First-principles data

Calculations on a neutral P vacancy in BaCo2P2O8 [P-3] (39-atom cell, from the pure elements) with hybrid DFT (HSE06) yield a defect formation enthalpy ΔHf of 13.11 eV.
With DFT (r2SCAN), we obtain for a (100)-oriented CaCo2SiP surface [No. 107] (5.7 Å film) an average nearest-neighbor distance of 2.321 angstrom, a z_max − z_min of the slab's atomic positions of 4.241 angstrom and a separation of the closest pair of atoms of 2.114 angstrom.
Calculations on RbWCl6 [No. 166] with hybrid DFT (HSE06) (remark: doubtful: it includes the strain energy of another functional's geometry) yield a ΔHf of -1.17 eV per atom.
With DFT (PBEsol), we obtain for the (10-10) surface of FrRb2Br3 [P-3m1] (12.8 Å film) an electron affinity χ of 1.91 eV.
With HISS, we obtain for the (10-10) surface of MgLaPd [P-62m] (13.2 Å film) (remark: doubtful: it includes the strain energy of another functional's geometry) a γ_surf of 1.03 J m-2.
With MS1, we obtain for neutral interstitial In in In4Ga2AlP7 [No. 8] (42-atom cell, from the pure elements) (remark: doubtful: it includes the strain energy of another functional's geometry) a defect formation enthalpy ΔHf of 4.55 eV.
With DFT (PBEsol), we obtain for a Pt substitutional on Ni in ScTiNi2 [No. 123] (6.25% Pt) a DOS near EF (about ±0.4 eV) of 0.965 states/eV per atom.
Calculations on the (110) surface of chalcopyrite AgInSe2 [I-42d] (8.6 Å film) with SCAN yield an electron affinity χ of 4.50 eV.